formula	symmetry	case	method	hole mass (harmonic mean over directions) [m_e]
NaBiSeTe	P3m1	-	mBJ	0.175
β-Lu2Si2O7	-	under biaxial strain of +3% in the (001) plane	optB88-vdW	2.001